K2TiF6 [P-3m1]
functional: r2SCAN+rVV10
frequency of the softest optical mode at the Brillouin-zone center: 71 1/cm
maximum phonon frequency ω_max at Γ (with NAC): 685 1/cm

rhombohedral Ba2SbI [R-3m]
functional: r2SCAN+rVV10
frequency of the softest optical mode at the Brillouin-zone center: 58 1/cm
maximum phonon frequency ω_max at Γ (with NAC): 143 1/cm

trigonal Rb2HfF6 (rubidium hexafluorohafnate) [P-3m1]
functional: r2SCAN+rVV10
frequency of the softest optical mode at the Brillouin-zone center: 60 1/cm
maximum phonon frequency ω_max at Γ (with NAC): 594 1/cm

zinc-blende ZnSe [F-43m]
functional: r2SCAN+rVV10
frequency of the softest optical mode at the Brillouin-zone center: 209 1/cm
maximum phonon frequency ω_max at Γ (with NAC): 252 1/cm
1/ε_∞ − 1/ε_0: 0.0489